Computed values

| Formula | Space group | Theory | Average Tl-site bond length (12 nearest neighbors) [angstrom] |
|---|---|---|---|
| RbTlI2O6 | Pm | HSE06 | 3.301 |